r²SCAN predicts that Rb2ZnAsH in P21/m, No. 11 has an atomic volume of 28.6 Å^3/atom.
r²SCAN gives GeSiO4 in Pc, No. 7 an atomic volume of 15.4 Å^3/atom.